Calculations on perovskite BaZrO3:Sn (2 Sn_Zr per 8 f.u.) (a single unstressed quasi-random cell) with PBEsol (remark: not checked against measurements) yield an energy relative to 0.75 perovskite BaZrO3 + 0.25 perovskite BaSnO3 of -48.8 meV per formula unit.